Computed values

MS2 predicts that PtTaTl (F-43m, no. 216) has a hole eff. mass (directional harmonic avg.) of 0.570 mₑ.
TASK predicts that AlBGa2Sb4 (P-42m, no. 111) has a hole eff. mass (directional harmonic avg.) of 0.122 mₑ.
HISS predicts that Br5ClCs2V2 (Amm2, no. 38) (remark: not the ground state; doubtful) has a hole eff. mass (directional harmonic avg.) of 3.702 mₑ.
rev-vdW-DF2 gives InGa4P5 (R3m) a hole eff. mass (directional harmonic avg.) of 0.213 mₑ.
OFR2 gives Lu4O4Se3 (Amm2, no. 38) a hole eff. mass (directional harmonic avg.) of 0.162 mₑ.
r²SCAN+rVV10 predicts that Au2F8Zn (C2/m, no. 12) (remark: doubtful) has a hole eff. mass (directional harmonic avg.) of 3.416 mₑ.
PBEsol gives CuNbO3 (R-3) (remark: doubtful) a hole eff. mass (directional harmonic avg.) of 3.885 mₑ.
PBEsol gives Be2ZnCdS4 (Pc) a hole eff. mass (directional harmonic avg.) of 0.550 mₑ, a G_VRH of 39.50 GPa, an isotropic Young's modulus in the Voigt–Reuss–Hill (VRH) scheme of 102.0 GPa, a Poisson's ratio νH in the Hill approximation of 0.292 and a polycrystalline longitudinal sound velocity of 5.922 km/s.